DFT results

PBE gives Sr2HfRuO6 (I4/m) a ΔE_f of -2.61 eV atom⁻¹.
Measurements on Na2SO4 (Fddd) find a formation enthalpy of -333.5 kcal/mol (298 K). PBE+D3(BJ) predicts that thenardite (sodium sulfate) (No. 70) has a ΔE_f of -1.93 eV atom⁻¹.
PW91 predicts that Li3LaPBi (P3m1) (remark: doubtful: it includes the strain energy of another functional's geometry) has a ΔE_f of -0.87 eV atom⁻¹.
LAK gives monoclinic Y3Sc4InN8 (No. 6) (remark: doubtful: it includes the strain energy of another functional's geometry) a ΔE_f of -1.70 eV atom⁻¹.
PBEsol predicts that hexagonal ordered W0.5Mo0.5N (No. 194) has a ΔE_f of -0.49 eV atom⁻¹.
LDA predicts that hexagonal WReTe4 (No. 187) (remark: doubtful: it includes the strain energy of another functional's geometry) has a ΔE_f of 0.07 eV atom⁻¹.
SCAN predicts that rhombohedral Hf5Al2C3 (No. 166) (remark: doubtful: it includes the strain energy of another functional's geometry) has a ΔE_f of -0.87 eV atom⁻¹.
PBEsol gives rhombohedral TaW (No. 166) a ΔE_f of 0.41 eV atom⁻¹.
PBEsol predicts that trigonal NbW2Mo3C6 (No. 156) has a ΔE_f of -0.25 eV atom⁻¹.
PET-OMAD-S (machine-learned potential) predicts that an ultrathin sheet of aluminum nitride has a ΔE_f of -0.90 eV atom⁻¹.
PBE+D3(BJ) predicts that trigonal TiReS3Se (No. 156) has a ΔE_f of -0.80 eV atom⁻¹.
PBE gives ScYAl2O6 (R32) (remark: doubtful: it includes the strain energy of another functional's geometry) a ΔE_f of -3.18 eV atom⁻¹.
LDA predicts that trigonal VSnSe4 (No. 164) (remark: doubtful: it includes the strain energy of another functional's geometry) has a ΔE_f of -0.42 eV atom⁻¹.
r2SCAN gives cubic LiIn5Se8 (No. 216) a ΔE_f of -0.78 eV atom⁻¹.
PBE+U predicts that monoclinic LiCrW2O8 (No. 15) has a ΔE_f of -2.29 eV atom⁻¹.
PBEsol gives Ga6PAs2Sb3 (Pm) a ΔE_f of -0.18 eV atom⁻¹.